Simulation summary

According to DFT (PBE), ScPb₃B₃ (R3m, #160) has a calculated band gap of 0.00 eV.

At the rSCAN level, Ti₂HfCN₂ (P3m1, #156) shows a N(E) within ~0.4 eV of E_F of 0.331 states/eV per atom.

Measurements on HfO2 (monoclinic, P21/c) find a formation enthalpy of -1117.6 kJ/mol (298 K, combustion calorimetry). According to SevenNet-l3i5 (machine-learned potential), orthorhombic-I HfO₂ has a formation energy from the elements of -3.55 eV per atom.

When unstrained KI (Fm-3m) is measured, the band gap is 6.3 eV (direct). At the GW (G0W0 from LDA) level, NaCl-type KI (under uniaxial strain of -0.5% in the [110] direction) shows a calculated band gap of 6.04 eV.